Calculated properties

| Compound | Space group | Functional | Result |
|---|---|---|---|
| NbAgS3 | P-1 | r2SCAN+rVV10 | C24 4.6 GPa; C25 1.4 GPa; C26 -2.0 GPa; C34 -1.5 GPa; C35 -0.3 GPa; C36 -2.9 GPa |
| HfMgSc6 | P4/mmm | r2SCAN | N_3d(E_F) of Sc in states/(eV·Sc atom) 0.97; N_5d(E_F) of Hf in states/(eV·Hf atom) 0.93 |
| CaZn2AlSi | I-4m2 | r2SCAN | interband ε_2 averaged over 800–2500 nm 18 |
| Ga4Pt2Mg3 | C2/m | r2SCAN | C11 158 GPa; C12 59.8 GPa; C13 80.1 GPa; C22 178 GPa; C23 82.4 GPa; C33 130 GPa |
| Sn2Ni2Ba | C2/m | r2SCAN | nearest-neighbour Ni–Sn distance 2.52 angstrom; nearest-neighbour Ba–Ni distance 3.25 angstrom |
| GaPdMg6Ba2 | R-3m | r2SCAN | imaginary dielectric function ε_2 (interband only) at 3 eV 7.9; imaginary dielectric function ε_2 (interband only) at 5 eV 2.6 |
| zircon-type neodymium chromate(V) | - | r2SCAN+U | O quadrupolar coupling magnitude 3.19 MHz; highest nuclear quadrupole resonance frequency of oxygen 0.886 MHz |
| Mg3Ge6P8 | P4332 | r2SCAN | nearest-neighbour Ge–P distance 2.30 angstrom; nearest-neighbour Mg–P distance 2.53 angstrom |
| Mg4Pt15Al | P4/mmm | r2SCAN | average Bader volume per Mg atom 4.9 Å³; average Bader volume per Pt atom 18.4 Å³; average Bader volume per Al atom 5.1 Å³ |
| YTe2 | Immm | r2SCAN+rVV10 | imaginary dielectric function ε_2 (interband only) at 0.5 eV 12; imaginary dielectric function ε_2 (interband only) at 0.75 eV 8.6; imaginary dielectric function ε_2 (interband only) at 1 eV 8.5; imaginary dielectric function ε_2 (interband only) at 1.25 eV 5.2; imaginary dielectric function ε_2 (interband only) at 1.5 eV 4.6; imaginary dielectric function ε_2 (interband only) at 2 eV 3.0 |
| Ca2VN3 | Cmc21 | r2SCAN | formation energy -1.36 eV atom⁻¹ |
| Na4Ag3PbF12 | Im-3 | r2SCAN | nearest-neighbour Ag–F distance 2.09 angstrom; nearest-neighbour Na–F distance 2.20 angstrom; nearest-neighbour Pb–F distance 2.82 angstrom |
| La4TaN5 | I4 | r2SCAN | EFG V_zz (La) -12.4 ×10²¹ V/m²; lanthanum electric field gradient (EFG) asymmetry parameter 0.78; La quadrupolar coupling magnitude 61.6 MHz; highest nuclear quadrupole resonance frequency of lanthanum 12.3 MHz; EFG V_zz (Ta) 37.2 ×10²¹ V/m²; tantalum electric field gradient (EFG) asymmetry parameter 0.00 |
| Y4FeIn | C2/c | r2SCAN | EFG V_zz (Fe) -2.09 ×10²¹ V/m²; iron electric field gradient (EFG) asymmetry parameter 0.09; EFG V_zz (In) 8.90 ×10²¹ V/m²; indium electric field gradient (EFG) asymmetry parameter 0.49; In quadrupolar coupling magnitude 166 MHz; highest nuclear quadrupole resonance frequency of indium 27.1 MHz |
| Lu(BH4)3 | Fm-3c | r2SCAN | cell volume per atom 9.7 Å³/atom |
| CuAc2O4 | I4/mmm | r2SCAN | nearest-neighbour Cu–O distance 2.04 angstrom; nearest-neighbour Ac–O distance 2.45 angstrom |